Calculated properties

[r2SCAN+D3(BJ)] ZnSb2Te (R3m): enthalpy of formation = -0.18 eV per atom
[r2SCAN meta-GGA] Ac4N2Se2O (Cm): enthalpy of formation = -2.17 eV per atom
[BEEF-vdW] ZrSiP2 (Pm): enthalpy of formation = -0.75 eV per atom
[N12] ordered In0.5Ga0.5As0.25P0.75 (Pmm2): enthalpy of formation = -0.27 eV per atom
[BEEF-vdW] molybdenum platinum germanide MoPtGe (P2_1/m): enthalpy of formation = -0.15 eV per atom
[rVV10] C2BrNO (P-1): enthalpy of formation = -0.11 eV per atom
[HSE06 hybrid DFT] magnesium silicide MgSi2 (R-3m): enthalpy of formation = 0.04 eV per atom
[DFT (PBEsol)] barium silver selenide BaAg2Se2 (I4/mmm): enthalpy of formation = -0.88 eV per atom
[r2SCAN meta-GGA] gold gallium aluminum antimonide Au3GaAlSb5 (R3m): enthalpy of formation = 0.02 eV per atom
[r2SCAN+rVV10] ordered Mg0.5Cd0.25Zn0.25Se (I-42m) (remark: doubtful: it includes the strain energy of another functional's geometry): enthalpy of formation = -1.10 eV per atom
[vdW-DF3-opt1] ZnGeS2 (P3m1): enthalpy of formation = -0.59 eV per atom
[HSE06 hybrid DFT] calcium yttrium tin oxide CaY2SnO6 (R3): enthalpy of formation = -2.97 eV per atom
[MACE-MPA-0 (machine-learned potential)] Zr2PdNiCu2In2 (P-4m2): enthalpy of formation = -0.40 eV per atom
[r2SCAN+rVV10] CsKIn2Pb2 (P4mm): enthalpy of formation = -0.31 eV per atom
[r2SCAN meta-GGA] magnesium scandium zirconium oxide MgSc2ZrO (P4/mmm): enthalpy of formation = -1.27 eV per atom
[HSE06 hybrid DFT] CdIn2SnO6 (R-3) (remark: doubtful: it includes the strain energy of another functional's geometry): enthalpy of formation = -1.46 eV per atom